Computed values

At the r2SCAN+D4, averaged at 300 K level, Si2OI2 (C2/m) shows an average effective mass of holes of 0.37 m₀.
According to r2SCAN+D4, averaged at 300 K, Li3Au(OH)2 (Pmmn, orthorhombic) has an average effective mass of holes of 0.54 m₀.
According to r2SCAN, averaged at 300 K, Hg2GeSe2S2 (C2, monoclinic) has an average effective mass of holes of 0.57 m₀.
At the a calculation of effective masses (r2SCAN on HSE06+D3's structure, without spin-orbit coupling) level, GaGeS (R-3m, rhombohedral) shows an average effective mass of holes of 0.39 m₀, an electron density-of-states effective mass of 0.16 m₀, an electron effective mass in the lightest direction of 0.16 m₀, a largest principal value of the conduction-band effective mass tensor of 0.18 m₀, a CB to CB+1 separation ΔE at the CBM k-point of 0.97 eV and a density of states effective mass of holes m_dh of 1.62 m₀.